{"formula": "TiHfZn4", "sg": "F-43m", "xc": "GGA-PBEsol", "net magnetization [μ_B/atom]": 0.3}
{"formula": "CrFe5Ir2N2", "sg": "I4/mmm, no. 139", "xc": "GGA-PBEsol", "remark": "doubtful: two programs disagree under PBEsol", "net magnetization [μ_B/atom]": 1.0}
{"formula": "FeIr7", "sg": "Fm-3m, no. 225", "xc": "DFT-LDA", "remark": "not the ground state", "net magnetization [μ_B/atom]": 0.3}
{"formula": "CoRh", "sg": "Amm2", "case": "on the lattice of FeCo", "xc": "AM05", "net magnetization [μ_B/atom]": 0.4}
{"formula": "MnAgZnIn", "sg": "P4mm, no. 99", "case": "-0.75% [110] uniaxial strain", "xc": "HSE06 hybrid DFT", "remark": "doubtful: it relaxed to a cell whose proportions differ from the given one's by over 8%", "net magnetization [μ_B/atom]": 1.0}
{"formula": "YTiS", "sg": "P4/nmm", "xc": "DFT-LDA", "net magnetization [μ_B/atom]": 0.1}
{"formula": "AuMnS2", "sg": "R-3m, no. 166", "case": "lattice parameters set to AuCoS2 values", "xc": "r2SCAN meta-GGA", "net magnetization [μ_B/atom]": 0.5}
{"formula": "LuTi2Co3", "sg": "P4/mmm, no. 123", "xc": "r2SCAN meta-GGA", "net magnetization [μ_B/atom]": 0.4}
{"formula": "VFeCoGa", "sg": "F-43m, no. 216", "case": "biaxial ε∥ = -1.6%, (001) plane", "xc": "SCAN", "net magnetization [μ_B/atom]": 0.3}
{"formula": "TiBiS2", "sg": "P-6m2", "case": "+3.6% shear strain between [11-20] and [0001]", "xc": "GGA-PBEsol", "net magnetization [μ_B/atom]": 0.1}
{"formula": "Sr2FeTaO6", "sg": "Fm-3m", "xc": "HSE06 hybrid DFT", "remark": "not the ground state", "net magnetization [μ_B/atom]": 0.5}
{"formula": "VSnS2Se2", "sg": "P-3m1, no. 164", "case": "biaxial ε∥ = +2%, (0001) plane", "xc": "OFR2", "net magnetization [μ_B/atom]": 0.2}
{"formula": "VRuPtAu", "sg": "Pmmm, no. 47", "case": "biaxial ε∥ = -3%, (100) plane", "xc": "SOGGA", "net magnetization [μ_B/atom]": 0.1}
{"formula": "Na2TiCrSe4", "sg": "P2/m, no. 10", "xc": "TM", "net magnetization [μ_B/atom]": 0.5}
{"formula": "BaCo2F6", "sg": "P-31m", "case": "+0.8% uniaxial strain along [11-20]", "xc": "PBEsol+U", "net magnetization [μ_B/atom]": 0.7}
{"formula": "CoNi2In2", "sg": "P3m1", "xc": "r2SCAN+SOC", "net magnetization [μ_B/atom]": 0.5}
{"formula": "Sr2Fe2OS2Cl2", "sg": "I4/mmm", "case": "-2% uniaxial strain along [001]", "xc": "HSE06 hybrid DFT", "net magnetization [μ_B/atom]": 0.9}
{"formula": "Sn3VS7Te", "sg": "P3m1, no. 156", "case": "lattice parameters set to Sn3ZrS7Te values", "xc": "HSE06+D3(BJ)", "net magnetization [μ_B/atom]": 0.1}
{"formula": "BaCoNiP2", "sg": "I-4m2", "xc": "r2SCAN meta-GGA", "net magnetization [μ_B/atom]": 0.3}
{"formula": "MoFe4", "sg": "Fmmm, no. 69", "xc": "r2SCAN+rVV10", "net magnetization [μ_B/atom]": 1.9}
{"formula": "CaMn2P2", "sg": "P-3m1", "case": "+1.5% uniaxial strain along [0001], other dimensions held", "xc": "GGA-PBEsol", "net magnetization [μ_B/atom]": 0.7}
{"formula": "MnFeAgAl3", "sg": "I4/mmm, no. 139", "xc": "N12", "net magnetization [μ_B/atom]": 0.3}
{"formula": "Ba3FeBi2O9", "sg": "P-3m1, no. 164", "xc": "HISS", "net magnetization [μ_B/atom]": 0.3}
{"formula": "Ti2CuAl3", "sg": "R-3m", "case": "+1.5% biaxial strain in the (11-20) plane", "xc": "PBEsol+SOC", "net magnetization [μ_B/atom]": 0.1}